DFT results

| Formula | Case | Functional | Remark | Electronic energy of the transition state relative to the separated reactants (2 Si-O bonds form, Si-Si breaks, O-O breaks and H transfer) [kJ/mol] |
|---|---|---|---|---|
| Si-Si bond oxidation by H2O2 in water (silicon cluster model Si(SiH3)(OH)2-SiH3) | concerted (one-step) oxidation with 1 M etchant and no further explicit water molecules | ωB97M-V/SMD//B3LYP-D4 | this method missed its lab check; probably too high, as this functional overestimates saddles with a long O-O bond | 91.8 |